Computed values

LDA (VWN) gives cubic KBiTi2O6 [Fm-3m] an electron band mass of 0.28 m_e. PBE gives orthorhombic Pb2ZrHfO6 [Pmm2] (uniaxial strain ε = -0.8% along [001]) an electron band mass of 0.33 m_e. PBEsol predicts that an ultrathin sheet of Mo3S5Te (in-plane εxx = εyy = +2%) has an electron band mass of 0.43 m_e. vdW-DF-cx predicts that orthorhombic CdHgPBr [Pmm2] (under 2 GPa) has an electron band mass of 0.14 m_e.